DFT results

Formula & Space group & System & Functional & Remark & Result \\
\hline
2H-WSe2 & P63/mmc & In on W's site & DD-RSH-CAM & this method missed its lab check & (0/-) level relative to the valence band maximum 0.62 eV; (0/-) level's depth below the conduction band minimum 0.89 eV; (-/2-) level relative to the valence band maximum 1.14 eV; (-/2-) level's depth below the conduction band minimum 0.37 eV \\
orthorhombic Ta3N5 & - & B_i & DD-RSH-CAM + a hydrogenic model with r2SCAN's band mass & a lower state may be missing; this method missed its lab check & (3+/2+) level relative to the valence band maximum 2.27 eV; (3+/2+) level's depth below the conduction band minimum 0.03 eV; (2+/+) level relative to the valence band maximum 2.29 eV; (2+/+) level's depth below the conduction band minimum 0.01 eV; (+/0) level relative to the valence band maximum 2.30 eV; (+/0) level's depth below the conduction band minimum 0.00 eV \\